At the DFT-r2SCAN level, Sr2Pt4Si2As in I-4m2 shows a DOS at E_F with SOC of 0.32 per eV per atom.
At the r2SCAN+U level, monoclinic TaCrO₄ in C2/m, monoclinic shows a m_e* along b of 0.57 m0 and a conduction-band effective mass along a of 2.2 m0.
At the DFT-r2SCAN level, hexagonal Y₄P₃Te in P6₃/mmc, hexagonal shows a N_4d(E_F) of Y in states/(eV·Y atom) of 0.31, a N_3p(E_F) of P in states/(eV·P atom) of 0.039, a N_5s(E_F) of Te in states/(eV·Te atom) of 0.003 and a N_5p(E_F) of Te in states/(eV·Te atom) of 0.027.
According to DFT-r2SCAN, the 99Ru Mössbauer spectrum of tetragonal SnRu₂U₂ in P4/mbm, tetragonal has a Ru IS vs. Ru metal of 0.11 mm/s, a quadrupole coupling eQV_zz at the Ru site of -0.91 mm/s, a main component V_zz of the EFG tensor at Ru of -11.8 ×10²¹ V/m² and an EFG asymmetry (Ru) of 0.65.
According to DFT-HSE06, trigonal GaZnCuF₆ in P3̄1c, trigonal has a computed direct band gap of 2.02 eV, a computed energy gap including spin-orbit interaction of 1.98 eV and a computed spin-orbit-corrected direct band-gap energy of 1.98 eV.
At the r2SCAN shifted to the HSE06 gap level, monoclinic AgZrO₅P in C2/c, monoclinic shows a direct absorption edge (α = 1 μm⁻¹) of 5.11 eV, a computed blueshift of the absorption onset from the bandgap of 0.40 eV, a direct absorption edge (α = 10 μm⁻¹) of 5.41 eV, an optical absorption coefficient for vertical transitions at a wavelength of 589 nm of 0.00 per μm and an ideal solar cell efficiency for a 0.5 μm thick absorber with direct absorption only of 0.0 %.
At the r2SCAN shifted to the HSE06 gap level, orthorhombic ZnMgLa₂S₅ in Cmc2₁, orthorhombic shows a refractive index for 589 nm light polarised parallel to the a-axis of 2.71, a refractive index for 589 nm light polarised parallel to the b-axis of 2.69 and a n_c(589 nm) of 2.70.
At the DFT-r2SCAN level, rhombohedral ZnPdNi₂Sc₄ in R3̄m, rhombohedral shows a bulk elastic modulus of 108 GPa.
According to r2SCAN+rVV10, monoclinic C₈H₄O₆U in C2/c, monoclinic has a DOS effective mass m_d* of the conduction band of 42 m0, a N_c at 300 K of 6.7e+21 per cm³, an energy separation to the next conduction band of 0.00 eV, a m_h of 2.0 m0, a DOS effective mass m*_DOS (holes) of 2.6 m0 and a valence-band effective DOS at 300 K of 1.1e+20 per cm³.
At the DFT-r2SCAN level, monoclinic MoRb₄F₁₀ in Cm, monoclinic shows an avg. Bader vol. (Rb) of 26.8 Å³, an avg. Bader vol. (Mo) of 7.5 Å³ and an avg. Bader vol. (F) of 15.7 Å³.
At the r2SCAN+rVV10 level, orthorhombic GaSeBr in Pmn2₁, orthorhombic shows an occupied Br 4p band center relative to the valence band maximum of -1.54 eV.
At the DFT-r2SCAN level, the 121Sb Mössbauer spectrum of tetragonal MoCuSbO₆ in P4₂nm, tetragonal shows a δ_IS (Sb, rel. to InSb) of 7.48 mm/s, a quadrupole coupling eQV_zz at the Sb site of 4.45 mm/s, a main component V_zz of the EFG tensor at Sb of -10.2 ×10²¹ V/m² and an EFG asymmetry (Sb) of 0.57.
According to DFT-r2SCAN, Sc2Zr3NbN6 in C2/m (remark: metallic, and in good metals electrons carry most of the heat) has a Pugh's ductility index (B/G) of 1.52, a longitudinal elastic wave velocity (v_l) of 8.58 km s⁻¹, a transverse acoustic velocity of 5.08 km s⁻¹, an average sound speed v_avg of 5.62 km s⁻¹, a characteristic Debye temperature Θ of 741 K and a glass limit of κ_lat of 2.0 W/m-K.
According to DFT-r2SCAN, tetragonal Ti₂Zr₃Mg in P4/mmm, tetragonal has an avg. Bader vol. (Mg) of 12.1 Å³, an avg. Bader vol. (Zr) of 27.1 Å³ and an avg. Bader vol. (Ti) of 17.1 Å³.
At the r2SCAN+rVV10 shifted to the HSE06 gap level, orthorhombic Cs₃HSe in Pmmn, orthorhombic shows a refractive index for 589 nm light polarised parallel to the a-axis of 2.05, a refractive index for 589 nm light polarised parallel to the b-axis of 2.02 and a n_c(589 nm) of 2.10.
According to DFT-r2SCAN, trigonal ZnAcIO₆ in P312, trigonal has a DOS effective mass m_d* of the conduction band of 0.55 m0, a N_c at 300 K of 1e+19 per cm³, an energy separation to the next conduction band of 3.56 eV, a m_h of 5.4 m0, a DOS effective mass m*_DOS (holes) of 11 m0 and a valence-band effective DOS at 300 K of 9.4e+20 per cm³.
At the DFT-r2SCAN level, Ba3Ge4 in Cmmm shows an average net Bader charge per Ba atom of 1.21 e and an average net Bader charge per Ge atom of -0.91 e.
According to DFT-r2SCAN, tetragonal Sn₃Rh₄Ba₂Sb in P4̄m2, tetragonal has a NN Rh–Sn separation of 2.67 Å, a NN Rh–Sb separation of 2.68 Å and a NN Ba–Rh separation of 3.50 Å.
At the r2SCAN+rVV10 level, monoclinic MoRbCsS₄ in P2₁/m, monoclinic shows a size of the Rb NMR quadrupolar coupling C_Q of 8.83 MHz, a highest nuclear quadrupole resonance frequency of rubidium of 5.07 MHz, a main component V_zz of the EFG tensor at Mo of -0.98 ×10²¹ V/m², an EFG asymmetry (Mo) of 0.41, a size of the Mo NMR quadrupolar coupling C_Q of 0.520 MHz and a highest nuclear quadrupole resonance frequency of molybdenum of 0.151 MHz.
According to DFT-r2SCAN, tetragonal PtOsTi₂Sb₂ in I4̄2d, tetragonal has a hole eff. mass (ab plane) of 1.0 m0 and a hole mass parallel to the c-axis of 1.1 m0.
According to DFT-r2SCAN, tetragonal IrZnSr₂O₆ in I4/m, tetragonal has a slope of E_g versus pressure of -5.7 meV/GPa, a computed slope of E_g versus the natural logarithm of volume of 0.85 eV, a computed rate of change of the minimum vertical gap with the natural logarithm of volume of 1.08 eV, a logarithmic volume derivative of the magnetic moment of 0.12 and a bulk modulus (K) of 149 GPa.
According to DFT-r2SCAN, monoclinic BiNaO₂ in C2/c, monoclinic has a shear modulus of elasticity of 24.7 GPa, a Young's modulus of 63.1 GPa, a ν of 0.28, a crystallographic density D_x of 7.07 g cm⁻³, a bulk modulus (K) of 41.8 GPa and a universal anisotropy index A^U of 1.7.
At the DFT-HSE06 level, triclinic Li₂FeCO₇P in P1̄, triclinic shows a largest unsigned sphere-projected magnetic moment among iron sites of 4.04 Bohr magnetons.
According to r2SCAN+U, monoclinic NiTl₂GeO₆ in C2/m, monoclinic has a largest local spin moment inside an integration sphere of 1.70 Bohr magnetons.